DFT results

m-ZrO2, complex formed by a Ca atom occupying a Zr lattice site and a Cl atom occupying an O lattice site (CaZr–ClO), charge 0, spin 1/2, on the O site with 3 Zr at a mean 2.09 Å, about C1 symmetry, nucleus: Zr with 7 O at 2.07 to 2.29 Å and 1 Cl at 2.87 Å, 2.13 Å from the atom with the most spin by DD-PBE0 on HSE06 geometries (remark: this charge is never the stable one; the isotropic part is numerically unsure by about 3 MHz; the isotropic part lacks core polarization) → ⁹¹Zr Fermi contact term A_iso 7.03 MHz